When a neutral Rh vacancy (5-fold site) in Ca2Rh3PtSn4 (P-4m2) (30-atom cell, from the pure elements) is calculated with HSE06 hybrid DFT (remark: doubtful: it includes the strain energy of another functional's geometry), the defect formation energy is 1.37 eV. We ran rev-vdW-DF2 on neutral interstitial Zr in Zr3TaSe7Te (Cm) (36-atom simulation cell, with respect to the elemental phases) (remark: doubtful: it includes the strain energy of another functional's geometry) and found that its defect formation energy is -1.47 eV. We ran r2SCAN meta-GGA on Mg8O2AsS5 (P1) (dopants on nearby sites) and found that its interaction energy of the pair (negative for attraction) is -1.256 eV. When La2Ag4AlCdIn2 (P4mm) is calculated with vdW-DF3-opt1, the energy of formation is -0.29 eV/atom. We ran r2SCAN meta-GGA on a neutral Sb vacancy in Ba6RhSb2 (P31m) (periodic cell with 27 atoms) and found that its density of states within about 0.4 eV of the Fermi level is 0.875 states/eV per atom. We ran HSE06 hybrid DFT on AgInTe4 (P-1) (remark: doubtful) and found that its volume is 32.0 Å³/atom. We ran HISS on substitutional Se on the S site (next to 2 Ag and 2 Ga) in AgGa2S3I (Cm) (1/15 substitution) and found that its computed widest gap near the Fermi level is 2.505 eV and its computed gap between filled and empty levels is 2.505 eV. When Sc2Pd9Te (P4/mmm) is calculated with r2SCAN+D3(BJ)-ATM+SOC, the density of states within about 0.4 eV of the Fermi level is 0.593 states/eV per atom. When a neutral W antisite on the Ta site (site 2 of 3) in Ta5W3 (P4/mmm) (periodic cell with 32 atoms) is calculated with r2SCAN meta-GGA, the density of states within about 0.4 eV of the Fermi level is 0.839 states/eV per atom. When a two-dimensional structure of Hf3ZrTiSe9Cl (mid pair) is calculated with TM, the density of states within about 0.4 eV of the Fermi level is 0.353 states/eV per atom. When substitutional Nb on the Ta site in TaCoNiAl (F-43m) (1/8 substitution) is calculated with PBEsol+DMFT, the largest lasting moment of a d shell in the paramagnet is 0.388 μB and the largest instantaneous moment of a d shell is 1.717 μB. We ran r2SCAN meta-GGA on substitutional Ni on the Pd site in CaYRhPd (F-43m) (1/8 substitution) and found that its density of states within about 0.4 eV of the Fermi level is 0.441 states/eV per atom. We ran DFT (PBEsol) on substitutional Sb on the P site in Nb5Si2P (Fmmm) (1/4 substitution) and found that its density of states within about 0.4 eV of the Fermi level is 0.527 states/eV per atom. We ran DFT-LDA on substitutional Te on the Br site (next to 2 Ge and 1 Mn) in Mn2GeBr6 (C2/m) (1/24 substitution) and found that its net spin moment of the cell is 39 μB and its largest spin moment on one atom is 4.336 μB. We ran DFT (PBEsol) on Hf8Co4CuRh3 (I4/mmm) and found that its energy of formation is -0.52 eV/atom. When a neutral Pd-on-S antisite in PdPt3S4 (P42/m) (32-atom cell) is calculated with PBE0, the computed widest gap near the Fermi level is 1.592 eV and the computed gap between filled and empty levels is 1.592 eV.